Simulation summary

CHGNet 0.3.0 (machine-learned potential) predicts that LiAlBiNbO6 (Pm) (remark: doubtful: it relaxed to a cell whose proportions differ from the given one's by over 8%) has a Hill-averaged shear modulus G_H of 30.38 GPa, a VRH Young's modulus of 78.70 GPa, a Hill-averaged Poisson ratio of 0.295, a longitudinal wave speed c_L in a polycrystal of 4.307 km/s, an aggregate shear-wave velocity V_S of 2.321 km/s and a θ_D^el of 330.5 K.